Simulation summary

[PBEsol] Au₂ZnGa₂ [P3̄m1, trigonal]: ρ0 × λ (∥ c) = 12.04 10⁻¹⁶ Ω m²
[r2SCAN] Ta₂VC₃ [P3̄m1, trigonal]: ρ0 × λ (∥ c) = 9.882 10⁻¹⁶ Ω m²